DFT results

intermetallic TaMo₂ in P-3m1, neutral boron in an interstitial position, supercell of 36 atoms by r2SCAN meta-GGA → largest host-atom relaxation distance 0.455 Å
ScRh3Si7 in R-3c, In substituting for Si (9-fold site), 1 in 28 by r2SCAN+SOC (remark: doubtful: it includes the strain energy of another functional's geometry) → ΔE_sub 0.93 eV
lanthanum silver oxide (La₂Ag₂O₅) in C2/m by AM05 → calculated energy gap 0.00 eV
Pt2Cu3 in C2/m, neutral B interstitial, 30-atom cell, Pt-rich by DFT (PBEsol) → E_f 0.60 eV
cadmium indate in I4₁/amd, substitutional strontium on the cadmium site, substituted fraction x = 1/4 by HSE06 hybrid DFT (remark: doubtful: it includes the strain energy of another functional's geometry) → ΔE_sub -3.36 eV
gold copper tin antimonide (Au₂Cu₂SnSb) in I4mm by r2SCAN+D3(BJ)-ATM+SOC → volume per atom 18.1 A^3/atom
intermetallic Co₃IrAl₄ in Pmmm by DFT (PBEsol) → calculated energy gap 0.00 eV
indium gallium aluminum telluride (In₂GaAlTe₄) in I-42m by DFT (PBEsol) (remark: without LO-TO splitting) → highest optical phonon frequency at Γ 303 cm⁻¹
lithium nickel oxide (Li₂NiO₃) in C2/m, (010) slab, film 8.4 angstroms in thickness by DFT (PBEsol) → surface energy σ 2.44 J/m^2
TaNbSe8ICl in P1 by DFT-LDA (remark: doubtful: it includes the strain energy of another functional's geometry) → formation energy per atom -0.58 eV/atom
CrAl12, (001) film, about 8 Å thick, with Ga for the outermost Al by rMS-RPBEl → calculated energy gap 0.00 eV
zinc-blende MgSe in F-43m, Pt substituting for Mg, 1 in 27 by TASK → calculated widest band gap in the vicinity of the Fermi level 2.733 eV, calculated gap between the highest occupied and lowest unoccupied levels 0.000 eV [observed: undoped MgSe (zincblende, F-43m): band gap 4.0 eV]
scandium indium nitride (ScIn₇N₈) in C2/m, neutral lithium in an interstitial position, 32-atom cell, chemical potentials of the pure elements by PET-OMat-S (machine-learned potential) → E_f 1.57 eV
strontium copper oxide (SrCuO₂) in Cmcm, substitutional germanium on the copper site, substituted fraction x = 1/8 by r2SCAN meta-GGA → density of electronic states g(E) within roughly 0.4 eV on either side of the Fermi level 0.191 states/eV per atom
Y₄CuSeS₂ in P2/m by BEEF-vdW → density of electronic states g(E) within roughly 0.4 eV on either side of the Fermi level 0.541 states/eV per atom
L12 Fe₃Pt, substitutional vanadium on the platinum site, substituted fraction x = 1/8 by DFT (PBEsol) (remark: doubtful) → density of electronic states g(E) within roughly 0.4 eV on either side of the Fermi level 1.259 states/eV per atom, spin polarization P close to the Fermi level -23.29 %, net μ_spin per cell 59.77 μ_B, max. atomic spin moment m_s 2.545 μ_B
Pd2CuAl3 in P-3m1 by PET-OMat-S (machine-learned potential) → volume per atom 14.1 A^3/atom
intermetallic Hf₃ZrRh₂ in P4mm, substitutional vanadium on the hafnium site (next to 5 Hf, 4 Rh and 4 Zr), substituted fraction x = 1/12 by DFT (PBEsol) → ΔE_sub 0.95 eV
HfGeSi₂O₈ in Cmm2 by HSE06 hybrid DFT → calculated lowest direct bandgap 4.703 eV
Sr5O4 in I4/m, (101) surface, 8.8 Å film by WC (remark: doubtful: it includes the strain energy of another functional's geometry) → surface energy σ 0.57 J/m^2
Pd₁₀SeS in P-1 by PET-OMat-S (machine-learned potential) → Hill shear modulus 34.17 GPa, Hill-averaged Young's modulus 94.82 GPa, maximum phonon frequency at Γ (simulation cell) 297.2 cm⁻¹, Hill-averaged Poisson ratio 0.387, aggregate compressional wave velocity V_P 4.197 km s⁻¹, polycrystalline shear wave velocity 1.799 km s⁻¹
Zr2WMo3 in R-3m by DFT (PBEsol) → volume per atom 17.9 A^3/atom
YNi4Zn8 in C2/m, Co substituting for Ni, 1 in 8 by r2SCAN+rVV10 → ΔE_sub 0.76 eV
intermetallic SrMgPd₂ in R-3m by PET-MAD-S 1.6 (machine-learned potential) → C44 19.75 GPa, Hill-averaged Poisson ratio 0.280, aggregate compressional wave velocity V_P 3.754 km s⁻¹, polycrystalline shear wave velocity 2.075 km s⁻¹, θ_D from elastic constants 242.0 K
Co2Pt3Ni in P-3m1, (0001) surface, 12.9 Å film by r2SCAN+rVV10 → calculated energy gap 0.00 eV
intermetallic MnFe₅Ni₆ in C2/m by DFT (PBEsol) → aggregate compressional wave velocity V_P 6.114 km s⁻¹, polycrystalline shear wave velocity 3.410 km s⁻¹, θ_D from elastic constants 511.7 K
ThCr2Si2-type NdCo₂P₂, (101) slab, film 3.5 angstroms in thickness by DFT (PBEsol) → mean NN distance 2.260 Å, distance between the top and bottom atomic planes of the slab 2.572 Å, shortest interatomic distance 2.131 Å
Sc2Pt2Ga in Immm, (100) surface, 6.3 Å film by HISS+SOC (remark: doubtful: it includes the strain energy of another functional's geometry) → surface energy σ 1.80 J/m^2
aluminum diboride in P6/mmm, substitutional copper on the aluminum site, substituted fraction x = 1/18 by HSE06 hybrid DFT (remark: doubtful: it includes the strain energy of another functional's geometry) → ΔE_sub 0.55 eV
CrB-type zirconium monosilicide by r2SCAN+rVV10 → density of electronic states g(E) within roughly 0.4 eV on either side of the Fermi level 0.317 states/eV per atom
Ti2Rh3Cu in P-3m1, neutral Rh vacancy (next to 3 Cu, 6 Rh and 5 Ti), 36-atom cell, from the pure elements by r2SCAN meta-GGA → E_f 2.11 eV
TiAuIn2 in P4/mmm, neutral In-on-Au antisite, 32-atom cell by HSE06 hybrid DFT → density of electronic states g(E) within roughly 0.4 eV on either side of the Fermi level 0.392 states/eV per atom